Mg2Zn5 in Ibam, #72 | DFT (r2SCAN) | absorption of a small sphere in water (400 to 700 nm): 6.5 μm²/μm³ | absorption of a small sphere in water (700 to 1350 nm): 2.5 μm²/μm³
PtAg4 in R-3m, #166 | DFT (r2SCAN) | absorption of a small sphere in water (400 to 700 nm): 32 μm²/μm³ | absorption of a small sphere in water (700 to 1350 nm): 1.9 μm²/μm³